Simulation summary

HSE06, corrected for spin-orbit coupling gives TlTaS$_{3}$ (Pnma, orthorhombic) a formation energy of -0.86 eV per atom.

HSEsol gives Ca$_{4}$GdO(BO$_{3}$)$_{3}$ (Cm, monoclinic) a formation energy of -3.15 eV per atom.

PBE+D3 predicts that zinc-blende BSb has a formation energy of 0.35 eV per atom.

r2SCANh predicts that LaAgSb2 (P4/nmm) has a formation energy of -0.90 eV per atom.